According to DD-PBE0 on HSE06 geometries, Se on C's site in 4H-SiC [P63mc] (4H polytype, charge +1, spin 1/2, on the hexagonal site of C, about Cs symmetry, nucleus: C with 4 Si at 1.87 to 1.89 Å, 3.17 Å from the atom with the most spin) has a Voronoi spin population of the atom of 0.022 electrons. At the PBEsol on HSE06 geometries level, the tin–sulfur complex (Sn_Si–S_Si) in Si (charge +1, spin 1/2, about C3v symmetry, nucleus: Si with 4 Si at 2.35 to 2.37 Å, 3.76 Å from the atom with the most spin, mean of 6 alike) (remark: probably depends on the cell's size) shows a Voronoi spin population of the atom of 0.012 electrons. At the DFT-HSE06 level, Mg on Hf's site next to Ti on Hf's site in monoclinic HfO2 [P21/c] (charge -1, spin 1/2, about C1 symmetry, nucleus: Hf with 7 O at 2.03 to 2.23 Å, 2.17 Å from the atom with the most spin) (remark: this charge is never the stable one) shows a Voronoi spin population of the atom of -0.011 electrons, a PAW-sphere s spin population of the atom of -0.001 electrons, a p-orbital spin population in the atom's PAW sphere of -0.001 electrons and a d-orbital spin population in the atom's PAW sphere of -0.011 electrons. According to DFT-HSE06, vanadium replacing hafnium in hafnon (HfSiO4) (charge 0, spin 1/2, about D2d symmetry, nucleus: V with 8 O at 2.05 to 2.17 Å, part of the defect and with the most spin) has a Voronoi spin population of the atom of 1.052 electrons, a PAW-sphere s spin population of the atom of 0.006 electrons, a p-orbital spin population in the atom's PAW sphere of 0.009 electrons and a d-orbital spin population in the atom's PAW sphere of 1.031 electrons. According to DD-PBE0 on HSE06 geometries, Y on Al's site next to Y on Al's site in wurtzite AlN [P63mc] (charge -1, spin 1/2, about Cs symmetry, nucleus: Al with 4 N at 1.79 to 1.92 Å, 3.28 Å from the atom with the most spin) has a Voronoi spin population of the atom of 0.004 electrons. According to r²SCAN on HSE06 geometries, Ge on Y's site next to interstitial O in cubic Y2O3 [Ia-3] (charge 0, spin 1/2, on the Y site with 6 O at a mean 2.28 Å, about C1 symmetry, nucleus: Y with 7 O at 2.18 to 2.61 Å, 2.18 Å from the atom with the most spin) (remark: this charge is never the stable one) has a Voronoi spin population of the atom of -0.008 electrons. According to r²SCAN on HSE06 geometries, the lanthanum–chlorine complex (La_Zr–Cl_O) in monoclinic ZrO2 [#14] (charge -1, spin 1/2, on the O site with 3 Zr at a mean 2.09 Å, about C1 symmetry, nucleus: Zr with 7 O at 2.05 to 2.28 Å, 5.57 Å from the atom with the most spin) has a Voronoi spin population of the atom of 0.006 electrons.